Q: What does RPBE give for a Fe dopant on a Si site in MoSi$_2$ in I4/mmm, no. 139?
A: The local magnetic moment of the Fe defect atom, positive when parallel to the cell's total moment is 2.95 μB.

Q: What does RPBE give for a substitutional Fe atom in Au in Fm$\bar{3}$m, no. 225?
A: The local magnetic moment of the Fe defect atom, positive when parallel to the cell's total moment is 3.22 μB.